Simulation summary

With r2SCAN meta-GGA, we obtain for Ta3C2 (tantalum carbide) (space group R-3m) a volumetric mass density of 14.81 g/cm3, a formation energy ΔEcp relative to the most competing phases of 3 meV per atom, a crystal binding energy relative to isolated atoms of 8.53 eV atom⁻¹ and a DOS(EF) of 0.24 per eV per atom. With r2SCAN meta-GGA, we obtain for Sr2Bi3FeO12 (strontium bismuth iron oxide) (space group C2/m) a volumetric mass density of 6.42 g/cm3, a formation energy ΔEcp relative to the most competing phases of 44 meV per atom and a crystal binding energy relative to isolated atoms of 4.27 eV atom⁻¹. Calculations on Mg(NO3)2 (space group Pa-3) with DFT (PBEsol) yield a volumetric mass density of 2.27 g/cm3 and a formation energy ΔEcp relative to the most competing phases of -151 meV per atom. In the lab, it shows a density of 2.3 g/cm³ (cubic, approximate). With rev-vdW-DF2, we obtain for Sc2CCl2 (space group R-3m) a volumetric mass density of 3.20 g/cm3 and a formation energy ΔEcp relative to the most competing phases of -43 meV per atom. With r2SCAN meta-GGA, we obtain for Ni4In2RhRuO12 (space group R3) a volumetric mass density of 6.82 g/cm3, a formation energy ΔEcp relative to the most competing phases of 77 meV per atom, a crystal binding energy relative to isolated atoms of 4.69 eV atom⁻¹ and a DOS(EF) of 0.19 per eV per atom. Calculations on Be4Ga5Al3O16 (beryllium gallium aluminum oxide) (space group P-1) with r2SCAN meta-GGA yield a volumetric mass density of 4.93 g/cm3, a formation energy ΔEcp relative to the most competing phases of -5 meV per atom and a crystal binding energy relative to isolated atoms of 5.74 eV atom⁻¹. With r2SCAN meta-GGA, we obtain for La4AsN3 (space group Pmmn) a volumetric mass density of 5.97 g/cm3 and a crystal binding energy relative to isolated atoms of 5.64 eV atom⁻¹. Calculations on SrCaHf2O6 (strontium calcium hafnium oxide) (space group R-3) with r2SCAN meta-GGA yield a volumetric mass density of 6.83 g/cm3, a formation energy ΔEcp relative to the most competing phases of 60 meV per atom and a crystal binding energy relative to isolated atoms of 6.96 eV atom⁻¹. Calculations on Ca3YO3N (space group I-42m) with r2SCAN meta-GGA yield a volumetric mass density of 3.96 g/cm3, a formation energy ΔEcp relative to the most competing phases of 79 meV per atom and a crystal binding energy relative to isolated atoms of 5.79 eV atom⁻¹. Calculations on Ru3Ga2Sb5 (ruthenium gallium antimonide) (space group I-43m) with r²SCAN+rVV10 yield a volumetric mass density of 9.06 g/cm3, a formation energy ΔEcp relative to the most competing phases of 65 meV per atom and a crystal binding energy relative to isolated atoms of 4.27 eV atom⁻¹. With r2SCAN meta-GGA, we obtain for CsRbP2S6 (space group Pmmn) a volumetric mass density of 2.62 g/cm3, a formation energy ΔEcp relative to the most competing phases of 1 meV per atom and a crystal binding energy relative to isolated atoms of 3.41 eV atom⁻¹. Calculations on Sb2SeS2 (space group P21/m) with r²SCAN+rVV10 yield a volumetric mass density of 4.51 g/cm3 and a crystal binding energy relative to isolated atoms of 3.17 eV atom⁻¹. With r2SCAN meta-GGA, we obtain for HfTi2Ru3 (space group P-3m1) a volumetric mass density of 10.47 g/cm3, a formation energy ΔEcp relative to the most competing phases of 33 meV per atom, a crystal binding energy relative to isolated atoms of 6.58 eV atom⁻¹ and a DOS(EF) of 0.22 per eV per atom. Calculations on GaVO4 (gallium vanadium oxide) (space group I-4) with r²SCAN+U yield a volumetric mass density of 2.63 g/cm3 and a formation energy ΔEcp relative to the most competing phases of 36 meV per atom. With r2SCAN meta-GGA, we obtain for Na10SnW3S16 (space group I-4) a volumetric mass density of 3.13 g/cm3, a formation energy ΔEcp relative to the most competing phases of 27 meV per atom and a crystal binding energy relative to isolated atoms of 3.85 eV atom⁻¹. Calculations on Au2Nb4N3 (gold niobium nitride) (space group R-3m) with revTPSS yield a volumetric mass density of 11.57 g/cm3 and a DOS(EF) of 0.34 per eV per atom. With r2SCAN meta-GGA, we obtain for BaMgGeO4 (space group P63) a volumetric mass density of 4.44 g/cm3, a formation energy ΔEcp relative to the most competing phases of 33 meV per atom and a crystal binding energy relative to isolated atoms of 5.33 eV atom⁻¹. With DFT (PBEsol), we obtain for Zr13Hg6N8 (zirconium mercury nitride) (space group P-3m1) a volumetric mass density of 9.69 g/cm3, a formation energy ΔEcp relative to the most competing phases of 19 meV per atom and a DOS(EF) of 0.35 per eV per atom. With r2SCAN meta-GGA, we obtain for Cs3Bi2Ta3O12 (space group C2/m) a volumetric mass density of 6.34 g/cm3 and a crystal binding energy relative to isolated atoms of 5.64 eV atom⁻¹. With r2SCAN meta-GGA, we obtain for γ-Ge3N4 (space group Fd-3m) a volumetric mass density of 6.52 g/cm3, a formation energy ΔEcp relative to the most competing phases of 98 meV per atom and a crystal binding energy relative to isolated atoms of 4.43 eV atom⁻¹. When it is measured, the density is 6.57 g/cm³ (γ, spinel). Calculations on BaAc6Sb4Te2Se (space group I4/mmm) with DFT (PBEsol) yield a volumetric mass density of 7.50 g/cm3, a formation energy ΔEcp relative to the most competing phases of 27 meV per atom and a DOS(EF) of 0.29 per eV per atom. With r²SCAN+rVV10, we obtain for CsAuSn15Te15 (cesium gold tin telluride) (space group P1) a volumetric mass density of 6.49 g/cm3, a crystal binding energy relative to isolated atoms of 3.23 eV atom⁻¹ and a DOS(EF) of 0.061 per eV per atom. With r²SCAN+rVV10, we obtain for Sr3Bi2O (strontium bismuth oxide) (space group Cmcm) a volumetric mass density of 6.31 g/cm3, a formation energy ΔEcp relative to the most competing phases of 40 meV per atom, a crystal binding energy relative to isolated atoms of 3.95 eV atom⁻¹ and a DOS(EF) of 0.15 per eV per atom. With r²SCAN+U, we obtain for Ca6CoCr5O24 (calcium cobalt chromium oxide) (space group I-4m2) a volumetric mass density of 3.20 g/cm3 and a formation energy ΔEcp relative to the most competing phases of 63 meV per atom.